| Compound | System | Method | Remark | Result |
|---|---|---|---|---|
| O vacancy near the interface of amorphous Al2O3 on monolayer MoS2 | site in the amorphous Al2O3 film, 2.1 Å off interface 1, CN = 3 (Al) | HSE06+D3(BJ) | one site in one model; one charge is only metastable; a nearby site is lower; a lower state of another sort isn't counted; includes a wider rearrangement of the stack; not converged with the cell's size; an unsure charge correction; a lower structure may be missing; this method missed its lab check; includes rebonding | vertical level above valence band of monolayer MoS2 (charge +1 to +2) -0.11 eV; relaxation energy after the vertical transition (charge +1 to +2) 3.17 eV; mass-weighted displacement ΔQ between the charge states (+2/+1) 20.9 amu^½ Å |
| Si | Te_Si-Au_Si complex, charge +1, spin 1, about C3v symmetry, nucleus: Si with 4 Si at 2.35 to 2.36 Å, 7.71 Å from the atom with the most spin, mean of 6 alike | DD-PBE0 on HSE06 geometries | the ground state is unsure | net spin on the atom (in its Voronoi cell) 0.015 electrons |
| SiH3Cl adsorbed on a silicon-terminated C54 TiSi2(111) surface already carrying 10.3 CH3 per square nanometer | slab area 1.36 × 10⁻¹⁴ cm² per cell | RPBE//rev-vdW-DF2 | the same calculation in rev-vdW-DF2 missed its lab check on clean surfaces; the surface itself rearranges; the layer rearranges into a lower form than its reference; a pose with a barely broken bond is lower; an adsorbed state may be short-lived; the layer has a lower arrangement that the search missed; may include a further rebuilding of the surface | change in adsorption energy from the clean surface (positive if weaker) 0.00 eV |
| encounter complex in the gas-phase protolytic reaction of TaH3F2 with H2 yielding TaH4F and HF | S = 0 | ωB97X-D3(BJ) | - | H-F distance (bond that the reaction forms) 2.65 Å; H-F Mayer bond order (bond that the reaction forms) 0.00 |
| Ga-Zn-O in the amorphous phase (Ga:Zn at. ratio 1:5) | O atom (neighbours Ga at 1.89 Å (which has 4 O), Zn at 1.92 Å (3 O), Zn at 2.06 Å (4 O), Zn at 2.29 Å (4 O); 2.72 Å from the defect) at an O vacancy (charge +2; the missing O was bonded to 1 Ga and 3 Zn; nearest metals Zn at 2.0 Å, Zn at 2.4 Å, Zn at 2.6 Å, Ga at 2.6 Å and Zn at 3.0 Å), smeared by 1 eV, energy axis anchored to the peak position measured for ZnO | r2SCAN with a full core hole | such values missed their lab check; a learned potential made the glass | onset of the O K-edge absorption (where the cross-section reaches 0.25 Mb) 532.19 eV; centroid of the O K-edge absorption (over 528 to 548 eV) 538.31 eV; peak energy of the O K-edge absorption (1st of 3 peaks) 534.1 eV; peak energy of the O K-edge absorption (2nd of 3 peaks) 537.2 eV; peak energy of the O K-edge absorption (3rd of 3 peaks) 543.5 eV |
| InGaZnO4 (amorphous, low density, 5.53 g/cm³) | O atom (neighbours In at 2.08 Å (which has 6 O), In at 2.12 Å (5 O), In at 2.22 Å (6 O)), non-defective cell, melt-quench realization 5, spectrum broadened by 1 eV, photon energies calibrated using the experimental ZnO peak | LAK with a full core hole on r2SCAN geometries | not checked against measurements; a learned potential made the glass | peak cross-section of the O K-edge absorption (1st of 3 peaks) 1.12 Mb; peak cross-section of the O K-edge absorption (2nd of 3 peaks) 0.74 Mb; peak cross-section of the O K-edge absorption (3rd of 3 peaks) 0.43 Mb |
| bare Pd(111) surface | Cl atom (in Cl4Mo; bonded to Mo, and to Pd of the surface; one of 4 alike) of the adsorbed product of the step MoCl5 → MoCl4* + Cl*, θ = 0.95 nm⁻² | r2SCAN+rVV10 | may be in another magnetic state; the product may have lower forms | bond length Cl-Mo 2.43 Å; bond length Cl-Pd (to the surface) 2.64 Å; height above the adsorbate-free surface's top heavy atom 2.4 Å |
| amorphous Ga-Zn oxide (Ga:Zn = 2:1) | Ga atom (bonded to 4 O; 3.34 Å from the defect) at an O vacancy (charge 0; the missing O was bonded to 2 Ga and 1 Zn; nearest metals Ga at 1.5 Å, Ga at 1.5 Å, Zn at 2.3 Å, Ga at 2.9 Å and Ga at 3.3 Å) | r2SCAN | not checked against measurements; a learned potential made the glass; with the core hole its sign may differ | initial-state Ga 1s binding-energy shift (relative to its element's mean in the defect-free film) 0.16 eV; initial-state Ga 1s binding-energy shift (relative to the same atom without the defect) 0.01 eV |